Computed values

Bi1 Ca2 O1 Sb1 Sr2 (I4mm), +1% strain applied along the [001] axis; MACE-MPA-0 (machine-learned potential); elastic strain energy 0.654 meV per atom; axial stress under uniaxial loading (tensile positive) 0.724 GPa
Al3 P2 Sb1 (P3m1), -0.8% strain applied along the [11-20] axis; PET-OMAD-S+D3(BJ) (machine-learned potential); elastic strain energy 0.390 meV per atom; axial stress under uniaxial loading (tensile positive) -0.671 GPa
Al1 Ga1 N1 P1 (P3m1), +4.5% strain applied along the [0001] axis; DFT-PBEsol; elastic strain energy 21.93 meV per atom; axial stress under uniaxial loading (tensile positive) 9.636 GPa
RbLiWO4 (I-4), -3.6% uniaxial strain along [001], other dimensions held; DFT-r2SCAN; elastic strain energy 2.419 meV per atom; axial stress under uniaxial loading (tensile positive) -1.245 GPa
Ac1 Ag2 B1 S4 (I222), -3.6% strain along [100], no Poisson relaxation; DFT-HSE06 (remark: doubtful); elastic strain energy 10.34 meV per atom; axial stress under uniaxial loading (tensile positive) -4.691 GPa
ordered Cd0.75Zn0.25Te0.75S0.25 (Pmm2), +2% strain along [001], no Poisson relaxation; DFT-PBEsol; elastic strain energy 2.133 meV per atom; axial stress under uniaxial loading (tensile positive) 1.138 GPa
Ta1 Te4 (P4/mcc), +1.6% strain applied along the [001] axis; optB88-vdW; elastic strain energy 2.367 meV per atom; axial stress under uniaxial loading (tensile positive) 1.510 GPa
As1 In6 N1 P4 (R3), -2% equibiaxial strain in (0001); r2SCAN+rVV10; elastic strain energy 9.560 meV per atom; average in-plane normal stress (+ tensile, − compressive) -3.291 GPa
ZrRuTe (F-43m), +2.4% uniaxial strain along [111]; PET-OMat-S (machine-learned potential); elastic strain energy 7.014 meV per atom; axial stress under uniaxial loading (tensile positive) 4.388 GPa
Ag2 Pb1 S4 Sr1 (I-42m), -0.75% strain applied along the [100] axis; PET-MAD-S 1.6 (machine-learned potential); elastic strain energy 0.372 meV per atom; axial stress under uniaxial loading (tensile positive) -0.657 GPa
BaPt2As (I-42d), -3% uniaxial strain along [110], other dimensions held; HISS (remark: doubtful); elastic strain energy 6.639 meV per atom
ordered In0.5Ga0.5N (P-4m2), under biaxial strain of +2% in the (100) plane, other dimensions fixed; DFT-PBEsol; elastic strain energy 11.90 meV per atom; average in-plane normal stress (+ tensile, − compressive) 6.962 GPa